1. aqueous cleavage of the Si-Si bond of SiF-Si across the dimer of a nine-atom cage cut from Si(100) and capped with H (a cluster model of silicon) by water, direct mechanism in pure water, no adduct, 3 extra explicit H2O: ωB97M-V/C-PCM//B3LYP-D4 (remark: this method missed its lab check; a lower path may exist) Gibbs energy barrier at 25 °C (largest rise from the reactants or any minimum reached first) 99.8 kJ/mol, log10 of the Eyring rate per bond in s⁻¹ (25 °C, in pure water) -4.7
2. amorphous indium gallium zinc oxide with an atomic ratio of In:Ga:Zn = 1:1:2, In atom (bonded to 5 O; 3.06 Å from the defect) at interstitial H (charge +1; as a hydroxyl; nearest metals Ga at 2.3 Å, Zn at 2.4 Å, Zn at 2.5 Å, Zn at 2.6 Å and In at 3.1 Å): HSE06 on r²SCAN geometries (remark: such values missed their lab check, which had only other elements; a learned potential made the glass) quadrupole coupling C_Q of ¹¹⁵In -216 MHz
3. adsorbate-free (111) surface of CoSi2 with Si/Co/Si as its top three atomic layers, N atom (bonded to 2 C and Sn) of intact adsorbed Sn(NMe2)4, adsorbate coverage of 0.91 per nm²: PBEsol ΔSCF on r²SCAN+rVV10 geometries (remark: its lab check passed, but had no case like this; partly dissociated, with a bond stretched by over 18%; at best metastable, as a reacted form is lower; the hole is probably overscreened in this small cell; a charge-transfer final state, so the main line may lie higher) core-level N 1s binding energy (from the Fermi level, calibrated to one measured line) 398.32 eV
4. Hf-doped rutile TiO2 (1 Hf replacing Ti in 8 formula units), space group C2/m, zero stress: DD-PBE0 on r²SCAN+rVV10 geometries (remark: not checked against measurements) calculated band gap 3.2 eV
5. 4H-carborundum, Cl at the C position neighboring a H interstitial (Cl(C)–H(i)), 4H polytype, charge +1, spin 1/2, on the quasi-cubic site of C, about C1 symmetry, nucleus: H with 1 Si at 1.47 Å, part of the defect, 5.31 Å from the atom with the most spin: HSE06 isotropic ¹H hyperfine coupling a 5.21 MHz, axial ¹H hyperfine coupling b (A∥ = a + 2b) 0.28 MHz, net spin on the atom (in its Voronoi cell) 0.002 electrons, net s spin on the atom (in its PAW sphere) 0.001 electrons
6. Sn-doped t-ZrO2 (P42/nmc, 37.5% Sn on cation sites), zero pressure, one Zr20Sn12O64 SQS: r²SCAN+rVV10 (remark: this method missed its lab check; the monoclinic phase is strongly distorted) energy relative to the monoclinic phase 42.3 meV per formula unit
7. gaseous SnMe3(NC4H8), name: trimethyl(pyrrolidino)tin: ωB97X-D3(BJ) shortest Sn-C distance (center to ligand) 2.127 Å, longest Sn-C distance (center to ligand) 2.138 Å, Sn-N distance 2.029 Å, smallest C-Sn-C angle 111 degrees, largest C-Sn-C angle 113 degrees, smallest C-Sn-N angle 106 degrees
8. a-SiO2 (4.1 OH/nm²), bis(ethylcyclopentadienyl)ruthenium adsorbed on a full inhibitor layer of bis(dimethylamino)dimethylsilane (bound by SiMe2(NMe2)2 + H* → SiC4H12N* + C2H7N; 2.1 per nm²), less one molecule per cell,, 1.45 nm² supercell: r²SCAN+rVV10 (remark: one patch of a glass that a learned potential made; the reference layer relaxed to a lower form; the slab has a lower form) shortest distance from the molecule's H to the surface's Si 2.91 Å, height of the precursor's Ru above the undisturbed layer's top heavy atom 0.3 Å, net Bader charge of the adsorbed molecule 0.01 e
9. Mo(PF2)2(PF3)2/Mo(110): r²SCAN+rVV10//rev-vdW-DF2 (remark: the same calculation in rev-vdW-DF2 missed its lab check; some starts fell apart, so it may be short-lived) formation energy (against Mo(s), HF(g), PH3(g) and H2(g)) -10.94 eV
10. beta-trisilicon tetranitride, Ge at the Si position neighboring a H interstitial (Ge(Si)–H(i)), charge 0, spin 1/2, about Cs symmetry, nucleus: N with 2 Si at 1.72 Å and 1 Ge at 1.85 Å, 1.85 Å from the atom with the most spin: DD-PBE0 on HSE06 geometries (remark: this charge is never the stable one) isotropic ¹⁴N hyperfine coupling a 11.0 MHz, axial ¹⁴N hyperfine coupling b (A∥ = a + 2b) 7.97 MHz, quadrupole coupling eQVzz/h of ¹⁴N -1.97 MHz, net spin on the atom (in its Voronoi cell) 0.139 electrons
11. dissociation of adsorbed CH3C(CH)OH into adsorbed CH2C(CH)OH and H on Ru(0001): rev-vdW-DF2 (remark: this method missed its lab check) activation barrier from the adsorbed reactant 0.69 eV
12. gas-phase dissociative ionization e⁻ + Ga(CH2tBu)Cl2 → Ga(CH2tBu)Cl + Cl⁺ + 2 e⁻: PBE0-D3(BJ)//ωB97X-D3(BJ) (remark: not checked against measurements) thermochemical threshold energy at 0 K 17.27 eV
13. gaseous B(CO), name: carbonylboron: ωB97X-D3(BJ) zero-point energy 0.263 eV
14. wurtzite AlN with Mg on 12.5% of the cation sites and Zr on 12.5% of the cation sites, with the dopants filling adjacent basal planes in turn, stress-free, Al36Mg6Zr6N48 cell: PBEsol (remark: the same calculation in r2SCAN+rVV10 missed its lab check) electromechanical coupling kt² 6.5 %
15. GaN(0001), with H on three in four of the top Ga atoms, surface N atom (bonded to 4 Ga; 0.8 Å below the surface's top heavy atom; N-Ga 1.91 to 1.96 Å; one of 3 alike): r²SCAN ΔSCF on r²SCAN+rVV10 geometries (remark: its lab check passed, but had no case like this; the slab has an unscreened polarization field; the slab's own field lowers the top's lines by roughly 0.2 eV against the substrate's) core-level N 1s binding-energy shift (relative to the substrate's own line) -0.40 eV, initial-state part of the N 1s shift (relative to the substrate's own line) -0.51 eV
16. Si vacancy with added H near the interface of SiO2 on the polar faces of 4H-SiC, 3.2 Å deep in 4H-SiC, interface 1, Si-face (0001) 4H-SiC/SiO2: TASK (remark: one site in one model; the same calculation in HSE06 missed its lab check) transition level above valence band of 4H-SiC (-1/-2) 1.69 eV, transition level above valence band of 4H-SiC (-2/-3) 2.32 eV
17. Si(SiH3)⁺ + H + 2e⁻ channel in electron ionization of gaseous SiH3SiH: PBE0-D3(BJ)//ωB97X-D3(BJ) (remark: not checked against measurements) thermochemical threshold energy at 0 K 10.81 eV
18. HfO2 on Si(001), O atom (bonded to 4 Hf at 2.03 to 2.35 Å; 3.8 Å into the amorphous HfO2 from the interface) in a stack: r²SCAN ΔSCF on HSE06 geometries (remark: atoms' shifts narrowly missed their lab check; one small model of the interface) core-level O 1s binding-energy shift (relative to the mean line inside the amorphous HfO2) 0.06 eV
19. Hf5NiSb3 in P63/mcm: r²SCAN lattice constant a 8.531 Å, lattice constant c 5.702 Å; vs expt.: a = 8.469, c = 5.715 Å (Hf5Sn3Cu type)
20. HfO2/SiO2 on Si(001) (model 2), Si atom (bonded to 4 O at 1.61 to 1.64 Å; 2.3 Å into the amorphous SiO2 from the SiO2/HfO2 interface nearest the channel's upper face) in a stack: r²SCAN ΔSCF on HSE06 geometries (remark: atoms' shifts narrowly missed their lab check; one small model of the interface; the frozen core made Si's shifts 12% too large in test molecules; includes this model's interface dipole) core-level Si 2p binding-energy shift (relative to the mean line inside the Si) 4.07 eV
21. diamond cubic Si in Fd-3m, Ge on Si's site next to interstitial H, net spin 0 μB at charge +1 and 1 μB at charge 0: r²SCAN (remark: one charge is never the lowest (negative U)) mass-weighted displacement ΔQ between the charge states (+1/0) 0.49 amu^½ Å, largest displacement of an atom between the charge states (+1/0) 0.04 Å
22. RuCl* dissociation to Ru* and Cl* on the Al-terminated RuAl(100) surface: harmonic transition-state theory on rev-vdW-DF2 (remark: this method missed its lab check on barriers) log10 of the forward rate constant in s⁻¹ (200 °C) 6.5, log10 of the forward rate constant in s⁻¹ (300 °C) 7.5, log10 of the forward rate constant in s⁻¹ (400 °C) 8.3, log10 of the backward rate constant in s⁻¹ (300 °C, per site at unit coverages) 8.0
23. pristine W(110) surface, reaction N2H4 → NH2* + NH2* (dissociative adsorption), 1.13 nm² surface cell: RPBE//r²SCAN+rVV10 (remark: not checked against measurements) adsorption energy before reaction (negative if bound) -1.02 eV, reaction energy (from the separated reactants to the product) -3.21 eV, reaction energy (from the separated reactants to the product, at the best site found) -3.63 eV
24. InGaZnO4 in a low-density amorphous state at 4.75 g/cm³, O atom (bonded to 1 In and 2 Ga; 3.86 Å from the defect) at interstitial H (charge -1; as a hydroxyl; nearest metals Ga at 2.4 Å, In at 2.5 Å, Zn at 2.7 Å, In at 2.9 Å and In at 3.0 Å): LAK on r²SCAN geometries (remark: such values missed their lab check; a learned potential made the glass; metals trap two of the electrons, and in HSE06 such forms are almost never as stable as charge +1; the sign means little, as η is near 1) quadrupole coupling C_Q of ¹⁷O 4.83 MHz
25. W substituting for Si at the coincidence interface of tetragonal WSi2(110) with Si-terminated 3C-SiC(111), one antisite atom per 0.71 nm², 4:9 coincidence of surface cells, 0.2° rotation, SiC strained by -1.7% and -2.5%: PBEsol (remark: the same calculation in r2SCAN missed its lab check; an idealized interface, with no sites tried inside the SiC; includes a transfer of charge that parted faces wouldn't have) Rice-Wang change in the work of separation per antisite atom (negative if embrittling) (antisite atom on the SiC fracture surface) 3.25 eV
26. aminated monoclinic HfO2(001) with 3.8 × 10¹⁴ cm⁻² bridging NH2 and 3.8 × 10¹⁴ cm⁻² bridging OH, O atom (in C5H7O2; bonded to C, and to 2 Hf of the surface) of reacted acetylacetone (enol) (split into C5H7O2 (on Hf) and H (on N)), adsorbate coverage of 0.95 per nm²: PBEsol ΔSCF on r²SCAN+rVV10 geometries (remark: its lab check passed, but had no case like this; the surface is metastable, as it has a lower form; other products may be lower) core-level O 1s binding energy (from the vacuum level of the adsorbate-free surface, calibrated to one measured line) 536.65 eV, core-level O 1s binding-energy shift (relative to the substrate's own line) 1.83 eV
27. additional F atom in a-Ta36Si14N50, averaged over supercells, no ZPE correction: PBEsol on rescaled r²SCAN geometries (remark: not checked against measurements; a cell of the glass isn't fully settled; a learned potential made the glass) solution energy at the most stable site (per atom, from F2 gas) -3.75 eV
28. monoclinic zirconium(IV) oxide, vacancy on the O sublattice (VO), O site with 3 Zr ligands, mean bond length 2.09 Å, net spin moment 1 μB when the charge is +1 and 0 μB when it is 0, metastable geometry at charge 0: DD-r²SCAN (remark: the host also self-traps holes; such values missed their lab check) vertical emission energy if radiative (hole capture at charge 0) 3.61 eV, vertical photoionization energy (hole release from charge +1) 5.44 eV
29. gas-phase dissociative ionization e⁻ + SnH2Et → SnH2⁺ (as loosely held pieces) + C2H5 + 2 e⁻: CCSD(T)//ωB97X-D3(BJ) (remark: not checked against measurements) thermochemical threshold energy at 0 K 9.30 eV
30. PbZrO3 (lead(II) zirconate) in Pbam, Mg at the Pb position (MgPb), 4-fold oxygen-coordinated 4g site, mean bond distance 2.50 Å: HSE06 (remark: the carriers may be the host's own; the host's gap is unsure) transition level above valence band (+2/0) 0.45 eV, transition level below conduction band (+2/0) 3.44 eV, transition level above valence band (0/-2) 3.52 eV, transition level below conduction band (0/-2) 0.36 eV
31. 3-atom rhodium nucleus on the clean α-Al2O3(0001) surface, no chemical reaction with the support: r²SCAN+rVV10 (remark: this method missed its lab check; the flat form isn't level) energy of the heaped or upright form less the flat-lying form 0.34 eV
32. H2S on an otherwise clean Nb(110) surface, not dissociated, surface concentration 0.81E14 cm-2: rev-vdW-DF2 (remark: the same calculation in r2SCAN+rVV10 missed its lab check; at best metastable, as a reacted form is lower in r2SCAN+rVV10) adsorption energy (negative if bound) -1.12 eV